DFT results

DFT (r2SCAN) predicts that the Mo-Mn-Fe compound Mo2Mn3Fe in P63/mmc, hexagonal has a volume dependence of the magnetic moment, ∂ln m/∂ln V of 2.51 and an inverse volume compressibility of 161 GPa.
DFT (r2SCAN) gives the Rh-V-Ga compound Rh2VGa in P4/mmm, tetragonal a volume dependence of the magnetic moment, ∂ln m/∂ln V of 3.74 and an inverse volume compressibility of 219 GPa.